DFT results

* W in Im-3m, I trapped at a vacancy, I next to 14 W, including the vacancy's formation, I taken from I2 gas: r2SCAN meta-GGA (remark: not checked against measurements) dissolution energy neglecting zero-point vibrations 5.27 eV, ZPE-corrected solution energy 5.29 eV
* C2/m β-Ga$_{2}$O$_{3}$ as a free-standing (001) film of 6 cation layers, indexed on a 12.2 × 3.0 × 5.8 Å cell, 2×1 cell, with 1 NH3 taken up on each face per 37 Å² cell: r²SCAN+rVV10 (remark: not checked against measurements) average M–NH bond length for surface NH coordinated to 3 cations 2.00 Å, mean Bader charge of surface μ_3-NH -1.02 e, average bond length of 2-fold coordinated surface O 1.89 Å, average net atomic charge (Bader) of surface oxygen with 2 cation neighbors -1.25 e, average bond length of 3-fold coordinated surface O 1.86 Å, average net atomic charge (Bader) of surface oxygen with 3 cation neighbors -1.30 e
* zinc-blende SiGe in F-43m, #216, hydrogen–vacancy complex ($\mathrm{H_{i}}$–$\mathrm{V_{Si}}$), an ordered alloy, charge -3, atom: Ge with 3 Si at 2.42 to 2.43 Å, 2.0 Å from the defect: HSE06 ΔSCF on r²SCAN geometries (remark: such values missed their lab check; one k-point can split like atoms by about 0.3 eV) Ge 2p XPS chemical shift relative to the defect-free host -1.62 eV
* surface step MoO$_{2}$(CH$_{3}$)Cl* + H* → MoO$_{2}$Cl* + CH$_{4}$* on the (111) face of molybdenum: optB88-vdW//rev-vdW-DF2 (remark: the same calculation in rev-vdW-DF2 missed its lab check) activation barrier with respect to the separately adsorbed reactants 0.87 eV